crystal  space group  system  method  strain component in the direction normal to (0001) [%]
CaO  P6_3/mmc  (0001)-plane biaxial strain: +0.75%  r²SCAN  -0.140
Mg2ZnAs2  P3m1  (0001)-plane biaxial strain: -1.5%  r²SCAN  0.885
ordered PbSe0.8Te0.2  R-3m  (0001)-plane biaxial strain: -2%  HSE  1.999
NiCN2  R-3m  (0001)-plane biaxial strain: -4.5%  HSE  1.962
BaTiAs2  P63/mmc  +2.4% biaxial strain in the (0001) plane  r²SCAN  -1.811
ordered K0.5Na0.5BaBr3  R3  (0001)-plane biaxial strain: -0.75%  r²SCAN  1.070
PdPt2Bi2  R-3m  (0001)-plane biaxial strain: +2%  r²SCAN  -2.188
ordered Mg0.4Cd0.2Zn0.4Se  R3m  (0001)-plane biaxial strain: +1%  r²SCAN  -0.716
ordered Mg0.5Zn0.5S  P3m1  (0001)-plane biaxial strain: +2.4%  r²SCAN  -1.770
ordered Mg0.125Cd0.875S0.125Se0.875  P3m1  (0001)-plane biaxial strain: -1%  HSE  0.857
SiSTe  R-3m  (0001)-plane biaxial strain: -0.75%  r2SCAN+D3(BJ)  0.361
ordered In0.75Ga0.25Se0.5S0.5  R3m  (0001)-plane biaxial strain: +1%  r2SCAN+D3(BJ)  -0.710